{"formula": "Hf3ZrO8", "sg": "Pmm2", "case": "N substituting for O (site 2 of 6), 1 in 16", "xc": "AM05", "total spin moment ms of the cell [μ_B]": 1, "maximum site-projected spin moment [μ_B]": 0.424}
{"formula": "MgZnGe2O6", "sg": "R3, no. 146", "case": "Ge-site In (site 1 of 2), 1 out of 8", "xc": "PBE+D3(BJ)", "total spin moment ms of the cell [μ_B]": 1, "maximum site-projected spin moment [μ_B]": 0.093}
{"formula": "AlH3 (aluminum hydride)", "sg": "Fd-3m, no. 227", "xc": "PET-OMat-S (machine-learned potential)", "bulk modulus B0 [GPa]": 33, "measured": "AlH3 (R-3c): bulk modulus 40 GPa"}
{"formula": "Cs2GeCl6", "sg": "Fm-3m", "case": "(111) surface, 5.9 Å film", "xc": "PET-OMat-S (machine-learned potential)", "surface energy γ [J/m²]": 0.05}
{"formula": "InGaAlAs3", "sg": "P3m1, no. 156", "case": "(11-20) surface, 8.3 Å slab", "xc": "HSE06 hybrid DFT", "calculated direct band gap [eV]": 1.878}
{"formula": "SrCaPCl", "sg": "P4/mmm, no. 123", "case": "(110) surface, 6.1 Å slab", "xc": "PBEsol+D3(BJ)", "remark": "doubtful: it includes the strain energy of another functional's geometry", "surface energy γ [J/m²]": 0.55}
{"formula": "InAlP2", "sg": "P-4m2, no. 115", "case": "(100) surface, 18.0 Å slab", "xc": "optB86b-vdW", "remark": "doubtful: it includes the strain energy of another functional's geometry", "surface energy γ [J/m²]": 0.92}
{"formula": "1T-PtSSe", "case": "two-dimensional (2D) nanosheet, 1 layer thick", "xc": "GGA-PBE", "remark": "doubtful", "electron affinity (EA) [eV]": 4.07}
{"formula": "alpha-TiPt", "case": "(100) surface, 13.7 Å slab", "xc": "GGA-PBEsol", "work function φ [eV]": 4.16}
{"formula": "Pd2Ni5", "sg": "C2/m", "xc": "MEAM (force field)", "arithmetic mean of the Voigt and Reuss shear moduli [GPa]": 70.66, "Young's modulus (Voigt–Reuss–Hill average) [GPa]": 188.4, "polycrystalline Poisson's ratio ν (Hill average)": 0.333, "longitudinal wave velocity of the polycrystalline aggregate [km/s]": 5.358, "aggregate shear-wave velocity VS [km/s]": 2.682, "Debye temperature derived from elastic moduli [K]": 388.8}
{"formula": "Zr2TiN3", "sg": "Immm, no. 71", "case": "(001) surface, 4.7 Å slab", "xc": "GGA-PBEsol", "surface energy γ [J/m²]": 3.01}
{"formula": "zinc-blende SiGe", "case": "(110) surface, d_slab = 11.9 Å, hydrogen termination", "xc": "GGA-PBE", "VBM depth below vacuum [eV]": 4.51}
{"formula": "CsYAg8", "sg": "C2/m, no. 12", "xc": "GGA-PBE", "lattice parameter a [Å]": 13.81, "b lattice parameter [Å]": 4.704, "length of lattice vector c [Å]": 9.077, "density [g/cm^3]": 6.393, "nearest-neighbor distance averaged over all atoms [Å]": 2.925, "β angle of the conventional unit cell [degrees]": 107.1}
{"formula": "HgZn3TeSe3", "sg": "Cm", "xc": "Stillinger-Weber (force field)", "V/N [Å^3/atom]": 25.4}
{"formula": "Bi2Te3", "sg": "R-3m", "case": "sheet, 1 layer", "xc": "HSE06@PBE", "VBM depth below vacuum [eV]": 5.61, "measured": "Bi2Te3 (R-3m): ionisation energy 5.3 eV (photoemission threshold)"}
{"formula": "Ta2W3N5", "sg": "P-6m2, no. 187", "case": "W-site Hf (site 2 of 2), 1 out of 12", "xc": "GGA-PBE", "DOS within ~0.4 eV of EF [states/eV per atom]": 0.365}